* wurtzite AlN (P63mc), B on Al's site next to a vacancy of N, charge +2, spin 1/2, about Cs symmetry, nucleus: Al with 3 N at 1.82 to 1.83 Å, 3.45 Å from the atom with the most spin: DD-PBE0 on HSE06 geometries quadrupole coupling eQVzz/h of ²⁷Al 27.8 MHz, net spin on the atom (in its Voronoi cell) 0.137 electrons
* corundum (Al2O3), F_O-C_O associate, charge +1, spin 1, about C1 symmetry, nucleus: Al with 5 O at 1.82 to 2.09 Å and 1 C at 2.10 Å, 2.1 Å from the atom with the most spin: PBEsol on HSE06 geometries (remark: the ground state is unsure; the sign means little, as η is near 1) quadrupole coupling eQVzz/h of ²⁷Al -5.00 MHz